Simulation summary

r²SCAN+rVV10 gives MnSnS2 (C2/c, #15) a calculated band gap of 0.92 eV.

DFT-r2SCAN predicts that ZrTi2Fe (Cmcm, #63) has a D_calc of 5.88 g/cm3, a cohesion energy of 4.95 eV atom⁻¹ and a Fermi-level density of states of 0.939 per eV per atom.